compound  system  method  remark  result
Cr at the (10-12)[1-210] symmetric tilt grain boundary in hcp Ru  one solute atom per 0.69 nm²  RPBE  the same calculation in r2SCAN missed its lab check  solute binding energy at the most stable site relative to a substitutional site in bulk Ru, negative if bound -0.45 eV
Ti at the coincidence interface of Ru(0001) with β-Si3N4(0001)  substituting on the most open Ru site, one solute atom per 1.58 nm², matched at 25:3 surface cells, rotated by 30°, Si3N4 strained by 2.6% and 2.6%  DFT (r2SCAN)  not checked against measurements; an idealized interface, with no sites tried inside the Si3N4  segregation energy ΔE<sub>seg</sub> from a bulk Ru substitutional site (negative if bound) -0.80 eV